Calculated properties

a-Si0.54Ba0.39Mg0.07O1.54; r²SCAN+rVV10 (remark: a learned potential made the glass); density (d): 3.960 g/cm³; elastic modulus (E): 56.9 GPa; average cation coordination: 5.47; average distance between bonded atoms: 2.303 angstrom; energy of formation ΔEf: -3.16 eV atom⁻¹
a-In0.5Si0.29Ga0.21O1.645; r²SCAN+rVV10 (remark: a learned potential made the glass); density (d): 5.146 g/cm³; elastic modulus (E): 95.5 GPa; average cation coordination: 4.94; average distance between bonded atoms: 1.982 angstrom; energy of formation ΔEf: -2.20 eV atom⁻¹
a-Ti0.63Zn0.22Nb0.15O1.855; r²SCAN+rVV10 (remark: a learned potential made the glass); density (d): 4.369 g/cm³; elastic modulus (E): 106 GPa; average cation coordination: 5.41; average distance between bonded atoms: 1.959 angstrom; energy of formation ΔEf: -2.95 eV atom⁻¹
a-As15Ge9S20Te56; r²SCAN+rVV10 (remark: a learned potential made the glass); density (d): 4.836 g/cm³; elastic modulus (E): 18.8 GPa; average coordination number: 2.43; average distance between bonded atoms: 2.573 angstrom; energy of formation ΔEf: 0.0119 eV atom⁻¹
a-In0.39Sn0.26Zn0.26Al0.09O1.5; r²SCAN+rVV10 (remark: a learned potential made the glass); density (d): 6.258 g/cm³; elastic modulus (E): 118 GPa; average cation coordination: 5.23; average distance between bonded atoms: 2.072 angstrom; energy of formation ΔEf: -1.86 eV atom⁻¹
a-Ga17Ge15Te68; r²SCAN+rVV10 (remark: a learned potential made the glass); density (d): 5.365 g/cm³; elastic modulus (E): 23.5 GPa; average coordination number: 2.84; average distance between bonded atoms: 2.674 angstrom; energy of formation ΔEf: -0.0874 eV atom⁻¹
a-Zn0.75Sn0.13Ga0.12O1.19; r²SCAN+rVV10 (remark: a learned potential made the glass); density (d): 5.785 g/cm³; elastic modulus (E): 104 GPa; average cation coordination: 4.48; average distance between bonded atoms: 1.992 angstrom; energy of formation ΔEf: -1.66 eV atom⁻¹
amorphous Co70P18B12; r²SCAN (remark: a learned potential made the glass); density (d): 7.812 g/cm³; average coordination number: 11.5; average distance between bonded atoms: 2.407 angstrom; energy of formation ΔEf: -0.116 eV atom⁻¹
a-B0.68Ge0.16Si0.16O1.66; r²SCAN+rVV10 (remark: a learned potential made the glass); density (d): 2.341 g/cm³; elastic modulus (E): 35.2 GPa; average cation coordination: 3.32; average distance between bonded atoms: 1.490 angstrom; energy of formation ΔEf: -2.45 eV atom⁻¹
a-Sn0.53Al0.24Si0.23O1.88; r²SCAN+rVV10 (remark: a learned potential made the glass); density (d): 4.834 g/cm³; elastic modulus (E): 109 GPa; average cation coordination: 5.05; average distance between bonded atoms: 1.926 angstrom; energy of formation ΔEf: -2.29 eV atom⁻¹
a-La0.63Zr0.16Hf0.12Ti0.09O1.685; r²SCAN+rVV10 (remark: a learned potential made the glass); density (d): 6.308 g/cm³; elastic modulus (E): 99.4 GPa; average cation coordination: 6.56; average distance between bonded atoms: 2.346 angstrom; energy of formation ΔEf: -3.72 eV atom⁻¹
B25Fe55Zr20 metallic glass; r²SCAN (remark: a learned potential made the glass); density (d): 6.985 g/cm³; average coordination number: 11.6; average distance between bonded atoms: 2.569 angstrom; energy of formation ΔEf: -0.0920 eV atom⁻¹
a-Hf0.59La0.41O1.795; r²SCAN+rVV10 (remark: a learned potential made the glass); density (d): 8.028 g/cm³; elastic modulus (E): 110 GPa; average cation coordination: 6.64; average distance between bonded atoms: 2.283 angstrom; energy of formation ΔEf: -3.76 eV atom⁻¹
a-As22Sb12Se32Te34; r²SCAN+rVV10 (remark: a learned potential made the glass); density (d): 5.146 g/cm³; elastic modulus (E): 18.0 GPa; average coordination number: 2.44; average distance between bonded atoms: 2.625 angstrom; energy of formation ΔEf: -0.00235 eV atom⁻¹
Co34Fe45P21 metallic glass; r²SCAN (remark: a learned potential made the glass); density (d): 7.471 g/cm³; average coordination number: 12.1; average distance between bonded atoms: 2.536 angstrom; energy of formation ΔEf: -0.137 eV atom⁻¹
a-In0.56Sn0.44O1.72; r²SCAN+rVV10 (remark: a learned potential made the glass); density (d): 6.706 g/cm³; elastic modulus (E): 120 GPa; average cation coordination: 5.78; average distance between bonded atoms: 2.118 angstrom; energy of formation ΔEf: -1.78 eV atom⁻¹
a-Zr0.49Ti0.4Y0.11O1.945; r²SCAN+rVV10 (remark: a learned potential made the glass); density (d): 4.934 g/cm³; elastic modulus (E): 133 GPa; average cation coordination: 6.33; average distance between bonded atoms: 2.095 angstrom; energy of formation ΔEf: -3.56 eV atom⁻¹
amorphous Ta65Al27Ti8 oxide; r²SCAN+rVV10 (remark: a learned potential made the glass); density (d): 6.558 g/cm³; elastic modulus (E): 105 GPa; average cation coordination: 5.32; average distance between bonded atoms: 1.925 angstrom; energy of formation ΔEf: -3.08 eV atom⁻¹
a-As41S59; a learned potential; mass per unit volume: 3.002 g/cm³; total atomic number density: 36.43 atoms/nm³; average coordination number: 2.414
a-Zr0.36La0.26Si0.26Ti0.12O1.87; r²SCAN+rVV10 (remark: a learned potential made the glass); density (d): 4.814 g/cm³; elastic modulus (E): 98.6 GPa; average cation coordination: 5.88; average distance between bonded atoms: 2.142 angstrom; energy of formation ΔEf: -3.49 eV atom⁻¹
a-Zn0.77W0.14Ga0.09O1.325; r²SCAN+rVV10 (remark: a learned potential made the glass); density (d): 5.957 g/cm³; elastic modulus (E): 76.1 GPa; average cation coordination: 4.41; average distance between bonded atoms: 1.955 angstrom; energy of formation ΔEf: -1.77 eV atom⁻¹
B20Fe57Hf13W10 metallic glass; r²SCAN (remark: a learned potential made the glass); density (d): 10.35 g/cm³; average coordination number: 11.9; average distance between bonded atoms: 2.566 angstrom; energy of formation ΔEf: 0.0210 eV atom⁻¹
a-Ta0.78Hf0.13Zr0.09O2.39; r²SCAN+rVV10 (remark: a learned potential made the glass); density (d): 7.808 g/cm³; elastic modulus (E): 111 GPa; average cation coordination: 5.97; average distance between bonded atoms: 2.006 angstrom; energy of formation ΔEf: -3.16 eV atom⁻¹
Si24W76 metallic glass; r²SCAN (remark: a learned potential made the glass); density (d): 15.77 g/cm³; average coordination number: 12.4; average distance between bonded atoms: 2.813 angstrom; energy of formation ΔEf: 0.189 eV atom⁻¹